{"formula": "Ni₃Fe", "sg": "I4/mmm, No. 139", "case": "-2.4% isotropic strain within the (001) plane", "xc": "DFT-PBEsol", "out-of-plane strain normal to (001) [%]": 2.751}
{"formula": "Sc₃B₅N₈", "sg": "C2, No. 5", "xc": "PET-OMat-S (machine-learned potential)", "enthalpy of formation [eV per atom]": -1.1}